Calculated properties

r2SCAN + a Boltzmann size-effect model gives rock-salt PZr ((111) single crystal, in-plane transport perpendicular to [10-1], fully diffuse surface scattering (p = 0)) (remark: not checked against measurements; its bulk resistivity comes from a calculation that missed its lab check) a square-wire resistivity at 295 K (5 nm wide) of 47.4 μΩ cm, a square-wire resistivity at 295 K (10 nm wide) of 36.9 μΩ cm and a square-wire resistivity at 295 K (20 nm wide) of 32.0 μΩ cm.

r2SCAN + a Boltzmann size-effect model gives A15 Mo3Al in Pm-3n ((001) top surface, current in that plane and perpendicular to [100], single crystal with fully diffuse surfaces) (remark: not checked against measurements; its bulk resistivity comes from a calculation that missed its lab check) a square-wire resistivity at 295 K (5 nm wide) of 60.9 μΩ cm, a square-wire resistivity at 295 K (10 nm wide) of 40.1 μΩ cm and a square-wire resistivity at 295 K (20 nm wide) of 30.0 μΩ cm.

r2SCAN + a Boltzmann size-effect model predicts that CNb2Sn MAX phase ((11-20) single crystal, in-plane transport perpendicular to [1-100], fully diffuse surface scattering (p = 0)) (remark: not checked against measurements; its bulk resistivity comes from a calculation that missed its lab check) has a square-wire resistivity at 295 K (5 nm wide) of 70.7 μΩ cm, a square-wire resistivity at 295 K (10 nm wide) of 49.9 μΩ cm and a square-wire resistivity at 295 K (20 nm wide) of 39.7 μΩ cm.

r2SCAN + a Boltzmann size-effect model gives RhTi2 in I4/mmm, no. 139 (single-crystalline, (001) top surface, I ∥ [100], specularity parameter p = 0 at all surfaces) (remark: not checked against measurements; its bulk resistivity comes from a calculation that missed its lab check) a square-wire resistivity at 295 K (5 nm wide) of 38.0 μΩ cm, a square-wire resistivity at 295 K (10 nm wide) of 22.8 μΩ cm and a square-wire resistivity at 295 K (20 nm wide) of 15.2 μΩ cm.

r2SCAN + a Boltzmann size-effect model predicts that L10 PdZn in P4/mmm, no. 123 ((110) single crystal, in-plane transport perpendicular to [001], fully diffuse surface scattering (p = 0)) (remark: not checked against measurements; its bulk resistivity comes from a calculation that missed its lab check) has a square-wire resistivity at 295 K (5 nm wide) of 38.3 μΩ cm, a square-wire resistivity at 295 K (10 nm wide) of 21.4 μΩ cm and a square-wire resistivity at 295 K (20 nm wide) of 12.8 μΩ cm.

r2SCAN + a Boltzmann size-effect model predicts that D022 TaPd3 in I4/mmm ((100) top surface, current along [010], single crystal with fully diffuse surfaces) (remark: not checked against measurements; its bulk resistivity comes from a calculation that missed its lab check) has a square-wire resistivity at 295 K (5 nm wide) of 27.8 μΩ cm, a square-wire resistivity at 295 K (10 nm wide) of 19.1 μΩ cm and a square-wire resistivity at 295 K (20 nm wide) of 14.2 μΩ cm.

r2SCAN + a Boltzmann size-effect model gives ThCr2Si2-type Ir2Si2Y ((110) single crystal, in-plane transport perpendicular to [1-11], fully diffuse surface scattering (p = 0)) (remark: not checked against measurements; its bulk resistivity comes from a calculation that missed its lab check) a square-wire resistivity at 295 K (5 nm wide) of 59.3 μΩ cm, a square-wire resistivity at 295 K (10 nm wide) of 40.6 μΩ cm and a square-wire resistivity at 295 K (20 nm wide) of 30.8 μΩ cm.

PBEsol + a Boltzmann size-effect model gives CaNi2Si in P63/mmc (averaged over orientations, single crystal with fully diffuse surfaces) (remark: not checked against measurements; its bulk resistivity comes from a calculation that missed its lab check) a square-wire resistivity at 295 K (5 nm wide) of 53.6 μΩ cm, a square-wire resistivity at 295 K (10 nm wide) of 35.0 μΩ cm, a square-wire resistivity at 295 K (20 nm wide) of 25.7 μΩ cm and a square-wire resistivity at 295 K (50 nm wide) of 20.4 μΩ cm.